Calculated properties

We ran PBE+D3(BJ) on the (11-20) surface plane of AlInPAs in R3m (film 10.3 angstroms in thickness) and found that its E_vac − E_CBM is 4.25 eV.
When Cs2O (R-3m) is measured, the electron affinity is 0.6 eV. When the (11-20) surface plane of Cs2O in R-3m (film 4.3 angstroms in thickness) is calculated with r²SCAN, the E_vac − E_CBM is 0.94 eV.
When the (100) surface plane of Ga2InSb3 in I-4m2 (film 4.4 angstroms in thickness) is calculated with LDA, the E_vac − E_CBM is 4.04 eV.
We ran LDA on the (10-10) surface of Cu2InAlO4 in P-3m1 (8.0 Å film) and found that its E_vac − E_CBM is 4.91 eV.
We ran LDA on a sheet of MoSeTe in P-3m1 (3 layers) (remark: doubtful) and found that its E_vac − E_CBM is 4.51 eV.
We ran GGA-PBEsol on the (110) surface plane of ordered Sc0.6Ga0.4N in I4/mmm (film 8.8 angstroms in thickness) and found that its E_vac − E_CBM is 3.25 eV.
We ran PBE+D3(BJ) on a sheet of Janus PtSSe in P3m1 (1 layer) (remark: doubtful) and found that its E_vac − E_CBM is 4.79 eV.
When the (11-20) surface plane of 2H-InCuO2 (film 8.4 angstroms in thickness) is calculated with r2SCAN+D4, the E_vac − E_CBM is 4.23 eV.
We ran GGA-PBE on the (11-20) surface plane of TaScBa2S6 in R-3 (film 3.5 angstroms in thickness) and found that its E_vac − E_CBM is 5.35 eV.
When the (100) surface plane of ordered In0.6Ga0.4Sb in C2 (film 10.1 angstroms in thickness) is calculated with GGA-PBEsol, the E_vac − E_CBM is 4.05 eV.
When a (110) film of BSb (about 8 Å thick, with P for the outermost Sb) is calculated with GGA-PBEsol, the E_vac − E_CBM is 4.80 eV.
When the (100) surface of GeSiN2O in P21 (4.8 Å film) is calculated with PBE+D3(BJ), the E_vac − E_CBM is 4.11 eV.
We ran HSE on the (11-20) surface plane of Al2In3P2As3 in R3m (film 8.3 angstroms in thickness) and found that its E_vac − E_CBM is 3.71 eV.
When the (100) surface of HfTiO4 in C2 (9.7 Å film) is calculated with GGA-PBEsol, the E_vac − E_CBM is 4.57 eV.
When a sheet of Sb2Te3 in R-3m (3L) is calculated with LDA, the E_vac − E_CBM is 4.65 eV.
When a sheet of Bi2Sb4Se3Te6 in C2/m (2L) is calculated with PBE+D3(BJ), the E_vac − E_CBM is 4.41 eV.